First-principles data

bare Mo(110) slab, surface Mo atom (bonded to 10 Mo, and to O of the adsorbate; 0.1 Å above the adsorbate-free surface's top heavy atom; one of 2 alike) beside intact adsorbed MeCHO, areal coverage of 0.89 per square nanometer by PBEsol ΔSCF on r2SCAN+rVV10 geometries -> Mo 3d5/2 core-level binding energy relative to EF (calibrated against one experimental peak) 227.85 eV, molybdenum 3d5/2 core-electron binding energy shift (ΔCEBE) from the same level in the substrate -0.05 eV